Compound & Symmetry & Case & Method & Remark & Result \\
\hline
Mg2Ge3O8 & C2/m & - & DFT-HSE06 & - & calculated direct band gap 5.66 eV; D_calc 4.88 g/cm³; energy relative to the most stable decomposition products 31 meV per atom \\
Pd15P2 & R-3 & (20-25) surface & r²SCAN+rVV10 & - & electron work function 5.08 eV \\
NaInSe2 & R-3m & (10-17) surface & r²SCAN+rVV10 & - & surface energy γ 0.47 J/m^2 \\
SrCu2Zn9 & I41/amd & - & DFT-r2SCAN & - & compression modulus 86 GPa \\
Ag2ZnSnTeS3 & Cm & (010) surface & the study of adsorption in HSE06+D4 (starting from r²SCAN+rVV10's structures) & - & HSE06-D4 adsorption energy of CO -0.52 eV \\
BaZr(AsO₄)₂ & C2/m & (101) slab & r²SCAN+rVV10 & - & surface energy γ 0.73 J/m^2 \\
Y3Cu2 & Cmmm & - & DFT-r2SCAN & - & volume 24.2 Å^3/atom \\
In₅SnSb₃Te & P1 & interstitial hydrogen & a hydrogen-like model (on r²SCAN+rVV10's band mass) & a hydrogen-like estimate & deepest defect level measured from the nearest band edge 0.00 eV; donor depth below Ec 0.00 eV \\